| crystal | space group | case | method | remark | γ_surf [J/m²] |
|---|---|---|---|---|---|
| B3 Ga1 N3 P1 | P3m1, No. 156 | (11-20)-oriented surface, 5.8 Å thin film | PET-OMAD-S (machine-learned potential) | - | -0.38 |
| ordered In0.75Ga0.25As0.25Sb0.75 | R3m, No. 160 | (11-20)-oriented surface, 11.2 Å thin film | HSE06 | doubtful: it includes the strain energy of another functional's geometry | 0.43 |
| La2 Pd2 Rh1 Sn3 Y1 | Amm2, No. 38 | (010)-oriented surface, 19.6 Å thin film | MACE-MPA-0 (machine-learned potential) | - | 0.98 |
| yttrium palladium arsenide (YPdAs) | Pnma, No. 62 | (100)-oriented surface, 3.5 Å thin film | HSE06 | doubtful: it includes the strain energy of another functional's geometry | 1.28 |
| KHBr2 | P63/mmc | (11-20) surface, 12.8 Å film | MACE-MPA-0+D3(BJ) (machine-learned potential) | - | 0.21 |
| ZrRuRhGa intermetallic | F-43m, No. 216 | (110)-oriented surface, 8.8 Å thin film | rev-vdW-DF2 | doubtful: it includes the strain energy of another functional's geometry | 2.19 |
| mercury zinc telluride (Hg2ZnTe3) | P3m1, No. 156 | (11-20)-oriented surface, 4.5 Å thin film | HSE06 | doubtful: it includes the strain energy of another functional's geometry | 0.11 |
| AuCu3In intermetallic | Imma, No. 74 | (100)-oriented surface, 8.2 Å thin film | GAM | doubtful: it includes the strain energy of another functional's geometry | 1.03 |